First-principles data

DFT-r2SCAN run on tetragonal Al6NbZr (P4/mmm) finished: bulk modulus B_0 = 122 GPa
DFT-r2SCAN run on monoclinic CoZr2Si2 (C2/m) finished: bulk modulus B_0 = 160 GPa
r2SCAN+rVV10 run on Na6MgO4 (P63mc) finished: bulk modulus B_0 = 60 GPa
DFT-r2SCAN run on trigonal calcium pyroniobate (P-31m) finished: bulk modulus B_0 = 70 GPa
r2SCAN+U run on rhombohedral VHfBr6 (R3) finished: bulk modulus B_0 = 10 GPa
r2SCAN+rVV10 run on orthorhombic aluminum oxyfluoride (Pnma) finished: bulk modulus B_0 = 109 GPa
DFT-PBEsol run on Sc2NiAs (P21/m) finished: bulk modulus B_0 = 108 GPa
r2SCAN+rVV10 run on trigonal Cd2SrSb2 (P-3m1) finished: bulk modulus B_0 = 45 GPa